Calculated properties

Calculations on Sc3O (space group P6322) with MACE-MPA-0 (machine-learned potential) yield a lowest optical phonon at the zone centre (negative if imaginary) of 142.6 cm⁻¹.